{"formula": "hydroxylated alpha-phase Al2O3 (0001) with 15.3 × 10¹⁴ bridging OH groups per cm²", "case": "O atom (bonded to C and Ti; accepting 2 H bonds from O; one of 4 alike) of intact adsorbed Ti(OMe)4, coverage 0.73 × 10¹⁴ cm⁻²", "xc": "PBEsol ΔSCF on r²SCAN+rVV10 geometries", "remark": "not checked against measurements", "core-level O 1s binding-energy shift (relative to O bonded to C and Ti in gaseous Ti(OMe)4) [eV]": -0.82}
{"formula": "Ru(0001) with a terrace I coverage of 1.0 nm⁻²", "case": "etch step *Ru + *I → RuI(g) (the Ru is an adatom, and takes I from the terrace), 1.01 nm² slab cell", "xc": "r²SCAN+rVV10", "remark": "the saddle covers only part of the step", "Ru-I distance at the transition state (a bond that the reaction forms) [Å]": 4.40, "Ru-I distance at the transition state (a bond that the reaction breaks, shorter of two) [Å]": 2.68, "Ru-I distance at the transition state (a bond that the reaction breaks, longer of two) [Å]": 3.30, "lower bound on the transition state's imaginary frequency [cm-1]": 51}
{"formula": "H-terminated Si(100)-(2×1) (one H per dimer atom)", "case": "band of the rock of CH3 bonded to Al (the higher in wavenumber of 2 such; one mode per cell) at the reacting site after the step Si-H* + AlMe3 → Si-AlMe2* + CH4, 1.2 nm² per periodic cell", "xc": "rev-vdW-DF2", "remark": "the product may have lower forms", "harmonic wavenumber [cm-1]": 716}
{"formula": "monoclinic ZrO2", "sg": "P2_1/c, No. 14", "case": "Se_O defect, 3-fold Zr-coordinated O site, mean distance 2.09 Å, total magnetic moment 0 μB for q = +4 and 1 μB for q = +3, metastable configuration for q = +4", "xc": "HSE", "remark": "it has rearranged away from the named sites; one charge is never the lowest (negative U)", "transition level above valence band (+4/+3) [eV]": 2.14, "transition level below conduction band (+4/+3) [eV]": 3.15}
{"formula": "elementary reaction SiH2I2* → SiHI2* + H* on the Si-terminated (111) surface of C54-phase TiSi2 at a preadsorbed F coverage of 15.4 nm⁻²", "case": "slab cell with a surface area of 1.36 nm²", "xc": "RPBE//rev-vdW-DF2", "remark": "the layer has a lower arrangement that the search missed; the surface itself rearranges; counts from the reactant's rearranged layer; the top may be too high, as its layer is in a higher form than the reactant's; may include a further rebuilding of the surface", "energy of the transition state relative to the gas-phase reactant [eV]": 1.56}
{"formula": "beta-ZrF4 (-111)", "case": "reaction Zr(NMe2)* + F* + HNMe2(g) → Zr(NMe2)2* + HF(g) at a top Zr atom (originally bonded to 6 F), 1.80 nm² slab cell", "xc": "HSE06-D3(BJ)//r²SCAN+rVV10", "remark": "not checked against measurements; a state may be metastable", "reaction energy of the ligand's uptake [eV]": 1.21}
{"formula": "4H-SiC", "sg": "P6_3mc, No. 186", "case": "Si_C–Ti_Si center, 4H polytype, charge -1, spin 1/2, on the quasi-cubic site of C and the quasi-cubic site of Si, about Cs symmetry, nucleus: Si with 3 Si at 2.17 Å and 1 Ti at 2.35 Å, part of the defect, 2.35 Å from the atom with the most spin", "xc": "r²SCAN on HSE06 geometries", "remark": "a mean over unlike nuclei or directions; the isotropic part lacks core polarization", "isotropic ²⁹Si hyperfine coupling a [MHz]": 24.2, "axial ²⁹Si hyperfine coupling b (A∥ = a + 2b) [MHz]": 0.32}
{"formula": "gaseous Ge(NHMe)(NEtMe)", "case": "name: (ethylmethylamido)(methylamido)germanium", "xc": "CCSD(T)//ωB97X-D3(BJ)", "remark": "not checked against measurements; the ion is at best metastable", "adiabatic electron affinity [eV]": -0.17, "anion vertical detachment energy [eV]": 0.37}